{"compound": "Ag(In) solid solution", "method": "r2SCAN meta-GGA", "stacking-fault energy slope [mJ/m² per at.%]": -1.370, "stacking fault energy (SFE) of the pure host [mJ/m²]": 18.212, "volume misfit of the solute atom [Å3]": 4.153}
{"compound": "ML GaTe supported on TiSe2", "method": "r2SCAN+rVV10 with HSE06 band edges", "remark": "this method failed a lab check: a barrier's change between two contacts, against spectra", "barrier height ΦBn [eV]": 1.687, "barrier height ΦBp [eV]": 0.436}
{"compound": "V2GaC(0001) contact on GdAlO3(110)", "method": "r2SCAN+rVV10 with HSE06 band edges", "remark": "this method failed a lab check: a barrier's change between two metals on one substrate; 4f levels left out", "barrier height ΦBn [eV]": 2.60, "barrier height ΦBp [eV]": 4.24}
{"compound": "F-43m LiAlSi(110) on F-43m ZnTe(110)", "method": "r2SCAN+rVV10", "work of separation [J m-2]": 1.36, "shortest interfacial contact distance [Å]": 2.42, "interface dipole Δ [eV]": -0.41}
{"compound": "V3Si/Si(100) Schottky contact, with segregated As", "method": "r2SCAN with HSE06 band edges", "remark": "this method failed its lab check", "barrier height ΦBn [eV]": 0.45, "barrier height ΦBp [eV]": 0.67}
{"compound": "BaTiO3/Ag0.5K0.5NbO3 heterojunction, coherently strained to (001)-oriented SrTiO3", "method": "a dielectric-dependent hybrid + SOC", "valence-band edge of BaTiO3 above that of Ag0.5K0.5NbO3 [eV]": -0.112, "calculated band gap of BaTiO3 [eV]": 3.203, "calculated band gap of Ag0.5K0.5NbO3 [eV]": 2.588}
{"compound": "Ca3BiN(110) with a SrY2O4(001) overlayer", "method": "r2SCAN+rVV10 with HSE06 band edges", "valence-band edge of SrY2O4 above that of Ca3BiN [eV]": -4.61, "conduction-band edge of SrY2O4 above that of Ca3BiN [eV]": -0.02}
{"compound": "IrO2(110)/ZnRh2O4(100) stack", "method": "r2SCAN+rVV10", "shortest interfacial contact distance [Å]": 1.96, "interface dipole Δ [eV]": 0.82}
{"compound": "Ta(110) on BaO-ended BaZrO3(001) (cubic perovskite structure)", "method": "r2SCAN+rVV10", "remark": "this method failed a lab check: a work of adhesion's change between two substrates", "work of separation [J m-2]": 1.08, "work of adhesion Wad (at most 2γ_metal) [J m-2]": 1.08, "Young–Dupré contact angle [°]": 128}
{"compound": "P-6m2 MoP(10-11) on Pmn21 Cu2CdSiSe4(110)", "method": "r2SCAN+rVV10", "shortest interfacial contact distance [Å]": 2.33, "interface dipole Δ [eV]": 0.06}
{"compound": "Hf3Si2(100)/SrO(100) stack", "method": "r2SCAN+rVV10", "shortest interfacial contact distance [Å]": 2.01, "interface dipole Δ [eV]": 2.35}
{"compound": "Os on F-terminated diamond(001)", "method": "r2SCAN with HSE06 band edges", "remark": "this method failed its lab check", "barrier height ΦBn [eV]": 2.35, "barrier height ΦBp [eV]": 2.94}
{"compound": "NiAl/AlGaAs2(110) Schottky contact", "method": "r2SCAN meta-GGA", "energy per unit interface area [J m-2]": 1.35}
{"compound": "RuO2(101)/Pr2O2Se(0001) stack", "method": "r2SCAN+rVV10", "shortest interfacial contact distance [Å]": 1.98, "interface dipole Δ [eV]": 1.18}
{"compound": "FePt(101) contact on K2Pt(111)", "method": "r2SCAN+rVV10 with HSE06 band edges", "remark": "this method failed a lab check: a barrier's change between two metals on one substrate", "barrier height ΦBn [eV]": 0.24, "barrier height ΦBp [eV]": 1.58}
{"compound": "PdS(110) with a TiO2(110) [P42/mnm] overlayer", "method": "r2SCAN+rVV10 with HSE06 band edges", "valence-band edge of TiO2 above that of PdS [eV]": -2.20, "conduction-band edge of TiO2 above that of PdS [eV]": 0.29}